Calculated properties

Q: What does ωB97X-D3(BJ) give for the product complex of the gas-phase reaction Si(OCH3)3(CH2CH2CH3) + Si(OH)(OSiH3)3 → Si(OCH3)2(CH2CH2CH3)(OSi(OSiH3)3) + CH3OH (singlet; second reactant: a molecular model of a lone silanol; surface modeled: silica)?
A: The S − ΣS(free reactants) at 298 K, 1 bar is -216.8 J/(mol K) and the sum of Hirshfeld charges on the atoms of the first reactant is 0.18 e.

Q: What does TASK on r2SCAN+rVV10 geometries give for tetragonal-phase (P4mm) KNbO<sub>3</sub>(001) with IrO<sub>2</sub>-terminated SrIrO<sub>3</sub>(001) top and bottom contacts shorted together (film: 17 cation layers, termination: KO, electrodes: SrIrO<sub>3</sub> (cubic perovskite) strained to the film, model: abrupt single-domain) (remark: not checked against measurements; sensitive to spin)?
A: The out-of-plane electric field in the film (negative when opposite to the polarization) is -3.1 MV/cm.

Task: estimate the r2SCAN+rVV10 result for a Mo monomer on bare ZrN(100) (remark: the program warned about an electronic state).
Answer: d<sub>min</sub>(adatom–N) at the lowest-energy adsorption site 1.96 Å, perpendicular height over the clean surface's highest atom, in the most favorable site 1.74 Å, Bader charge in the ground-state adsorption site -0.52 e and magnitude of the Hirshfeld atomic spin population N↑ − N↓ of the adatom at the minimum-energy site 0.84 μB

Q: What does ωB97M-V without VV10//ωB97X-D3(BJ) give for gaseous SnH(NMe2) (name: (dimethylamido)hydridotin) (remark: not checked against measurements)?
A: The isotropic static electronic polarizability is 12.4 Å3.

Task: estimate the RPBE//rev-vdW-DF2 result for the reaction Ru(acac)(CO)2* → Ru(acac)(CO)* + CO* on Ru(0001) (acac: acetylacetonate).
Answer: transition-state energy relative to the adsorbed reactant 0.07 eV

Q: What does PBE0-D3(BJ)//ωB97X-D3(BJ) give for the gas-phase ion-pair formation e⁻ + Ni(EtCp) → Ni⁺ + EtCp⁻ + e⁻ (remark: not checked against measurements)?
A: The 0 K thermochemical threshold energy is 8.78 eV.

Q: What does LAK on r2SCAN geometries give for an O atom (bonded to 2 In and 1 Ga; to 3 In and 1 Ga without the defect; 2.64 Å from the defect) at interstitial H (charge -1; as H on metal; nearest metals In at 1.9 Å, In at 2.0 Å, Ga at 2.8 Å, In at 3.0 Å and In at 3.1 Å) in amorphous In-Ga-Zn oxide (In:Ga:Zn = 4:1:1) (remark: such values missed their lab check; a learned potential made the glass; usually not the lowest form at this charge)?
A: The C_Q (e²qQ/h) of ¹⁷O is 4.06 MHz.

Task: estimate the r2SCAN+rVV10 result for Yb-substituted wurtzite AlN (25% cation-site substitution) (zero stress, one Al<sub>36</sub>Yb<sub>12</sub>N<sub>48</sub> special quasirandom structure (SQS)).
Answer: crystal density 5.478 g/cm^3, effective polar optical phonon frequency in the plane normal to c 593 cm-1 and effective polar phonon frequency (∥ c) 499 cm-1

Q: What does DFT-r2SCAN give for an O atom (bonded to 2 In and 1 Ga; 3.35 Å from the defect) at an O vacancy (charge 0; the missing O was bonded to 3 In; nearest metals In at 1.9 Å, In at 2.1 Å, In at 2.4 Å, Ga at 3.3 Å and Ga at 3.6 Å) in amorphous InGaZnO<sub>4</sub> with a low mass density of 4.75 g cm⁻³ (remark: such values missed their lab check; a learned potential made the glass)?
A: The C_Q (e²qQ/h) of ¹⁷O is 5.18 MHz and the EFG asymmetry parameter η is 0.36.

Task: estimate the HSE06 on r2SCAN geometries result for an O atom (neighbours Zn at 1.96 Å (which has 4 O), Zn at 2.01 Å (4 O), Zn at 2.06 Å (4 O), Zn at 2.08 Å (4 O); 2.47 Å from the defect) with the most spin in its sphere at interstitial H (charge 0; as H on metal; nearest metals Zn at 1.7 Å, Zn at 1.8 Å, Zn at 3.0 Å, Zn at 3.2 Å and Zn at 3.3 Å) in amorphous gallium-zinc oxide (1:5 Ga:Zn) (remark: a learned potential made the glass; this form is never the stable one in HSE06).
Answer: isotropic ¹⁷O hyperfine constant a<sub>iso</sub> -32.0 MHz, smallest-magnitude ¹⁷O A-tensor principal component 5.0 MHz, intermediate-magnitude principal component of the oxygen-17 hyperfine interaction 5.0 MHz and principal value of A(¹⁷O) with the largest magnitude -105 MHz

Q: What does RPBE on rescaled PBEsol geometries give for an unsupported Ø 0.46 nm nanowire with [110] axial orientation, made of CoAl (space group Pm-3m) (6 atoms per unit cell, composition Al<sub>3</sub>Co<sub>3</sub>) (remark: partly reconstructed from the ideal cut)?
A: The electronic density of states at the Fermi energy, N(E<sub>F</sub>) is 0.422 states/(eV atom).

Q: What does PBE0-D3(BJ)//ωB97X-D3(BJ) give for the gas-phase dissociative electron attachment e⁻ + MgCl(NEt2) → MgCl + NEt2⁻ (remark: not checked against measurements)?
A: The 0 K thermochemical threshold energy is 2.24 eV.

Task: estimate the LAK ΔSCF on r2SCAN geometries result for a Zn atom (neighbours O at 1.91, 1.94, 2.05 and 2.07 Å; nearest metal Zn at 2.86 Å; 2.52 Å from the defect) at interstitial H (charge +1; as a hydroxyl; nearest metals Zn at 2.5 Å, Zn at 2.5 Å, Zn at 2.5 Å, Zn at 2.6 Å and Zn at 2.7 Å) in amorphous indium-zinc oxide (1:3 In:Zn) (remark: not checked against measurements; a learned potential made the glass; without the cell's charged background, about 0.2 eV higher per unit of positive charge).
Answer: XPS chemical shift ΔE<sub>b</sub> of the Zn 2p level relative to its mean in the defect-free film -0.13 eV

Q: What does B2GP-PLYP-D3(BJ)//ωB97X-D3(BJ) give for the gas-phase dissociation SnHI2 → SnI2 + H (remark: not checked against measurements)?
A: The 0 K bond dissociation energy is 1.06 eV.

Q: What does r2SCAN ΔSCF on r2SCAN+rVV10 geometries give for an F atom (in F5Mo; bonded to Mo; F-Mo 1.90 Å; one of 4 alike) of the adsorbed product of the step N-H* + MoF6 → N-MoF5* + HF on β-Si<sub>3</sub>N<sub>4</sub>(0001) (6.0 NH<sub>2</sub>/nm², 6.0 NH/nm²) (θ = 0.67 nm⁻²) (remark: its lab check passed, but had no case like this; the product may have lower forms)?
A: The F 1s XPS binding energy referred to the vacuum level of the surface before adsorption and calibrated to a single measured peak is 687.89 eV.

Q: What does DFT-r2SCAN give for Mg<sub>Al</sub>-C<sub>O</sub> in alpha-Al<sub>2</sub>O<sub>3</sub> (space group R-3c) (charge +1, C1 symmetry, atom: the defect's Mg, with 5 O and 1 C as neighbours)?
A: The largest wavenumber from the one-atom partial Hessian (rest of the lattice frozen) is 544 cm-1, the single-atom vibrational frequency along the axis of intermediate stiffness with all other atoms frozen is 385 cm-1 and the Einstein-oscillator wavenumber ν̃_E for one atom vibrating along its axis of smallest force constant in an otherwise rigid lattice is 369 cm-1.

Task: estimate the r2SCAN on HSE06 geometries result for Va<sub>O</sub>-Zr<sub>Si</sub> in α-quartz SiO<sub>2</sub> (charge -1, spin 1/2, about C1 symmetry, nucleus: O with 2 Si at 1.61 to 1.62 Å, 3.55 Å from the atom with the most spin) (remark: in a test radical the isotropic part was over 25% off the all-electron value).
Answer: isotropic hyperfine parameter a for ¹⁷O -13.8 MHz and anisotropic ¹⁷O hyperfine coupling constant b (A∥ = a + 2b) -0.96 MHz

Task: estimate the ωB97M-V/SMD//B3LYP-D4 with no outer waters result for [InCl(H<sub>2</sub>O)<sub>5</sub>]2+ in water (octahedral, S = 0).
Answer: intrinsic atomic orbital partial charge on indium 1.57 e, IAO charge q(Cl) of the ligand atom -0.50 e, IAO charge per coordinated H2O (avg.) 0.19 e and IAO partial charge of the most positively charged hydrogen atom 0.447 e

Task: estimate the HISS result for interstitial C near the SiO<sub>2</sub>/4H-SiC interfaces on both polar faces (0.9 Å into the amorphous SiO2 from interface 1, the Si face, (0001), of 4H-SiC against SiO2, bonded to 1 C + 1 O + 1 Si at charge +2, bonded to 1 C + 2 Si at charge -2, Fermi level at the VBM of 4H-SiC, against graphite) (remark: one site in one model; the defect moves or rebonds away from this site; not checked against measurements).
Answer: E^f (q = +2) -1.62 eV, E^f (q = 0) 1.51 eV, E^f (q = -1) 4.26 eV and E^f (q = -2) 7.87 eV

Task: estimate the rev-vdW-DF2//r2SCAN+rVV10 result for AlMeCl2 adsorbed on Si(100)-(2×1), with one Cl on each dimer atom (not dissociated, surface concentration 0.85E14 cm-2) (remark: not checked against measurements; counts from the monomer, though the vapour can be largely dimers; at best metastable, as a reacted form is lower in r2SCAN+rVV10).
Answer: adsorption energy, negative when adsorption is favourable -0.38 eV

Q: What does scalar-relativistic r2SCAN give for the isolated neutral Cl–Au diatomic system (lowest state found, positive when the dipole vector (− to +) points toward Au)?
A: The dipole at 1.3 Å internuclear separation is 1.91 D, the dipole at 1.4 Å internuclear separation is 1.98 D, the dipole at 1.5 Å internuclear separation is 2.06 D, the dipole at 1.6 Å internuclear separation is 2.16 D, the dipole at 1.8 Å internuclear separation is 2.44 D and the dipole at 2 Å internuclear separation is 2.84 D.

Task: estimate the rev-vdW-DF2 result for the sublimation Zn2(S2CNEt2)2(Et)2(s) → Zn2(S2CNEt2)2(Et)2(g) (molecular crystal, space group P21/c, 2 formula units per primitive cell) (remark: this method missed its lab check on differences between like compounds; this functional's sublimation energies depend on the pseudopotentials).
Answer: electronic energy change on sublimation (no vibrational terms) 169.9 kJ mol⁻¹, heat of sublimation at 298 K 167.0 kJ mol⁻¹, crystal dissociation energy into unrelaxed monomers 175.9 kJ mol⁻¹ and energy change on relaxing an isolated molecule from its crystal geometry -6.1 kJ mol⁻¹

Q: What does r2SCAN with spin–orbit coupling give for Ni5Ga3 (space group Cmmm) (r2SCAN structure, axes c < a < b)?
A: The specific Sharvin conductance, (111) plane is 0.580 ×10¹⁵ S/m².

Task: estimate the ωB97M-V/C-PCM//B3LYP-D4 result for the rupture of the Si–N linkage of Si(NH<sub>2</sub>)<sub>3</sub>-NHSiH<sub>3</sub>, a molecular model of silicon nitride, by HF together with acetic acid in aqueous medium (3 more waters included explicitly, 1 mol dm⁻³ etchant with its components already associated, proceeds associatively) (remark: this method missed its lab check; the change with temperature is unreliable; probably overstates the barrier, as another protonated group would leave first; ωB97M-V's Si-N barriers are far below those from measured etch rates).
Answer: log10(k<sub>Eyring</sub>/s⁻¹) per bond at 80 °C with 1 mol/L pre-associated etchant 8.3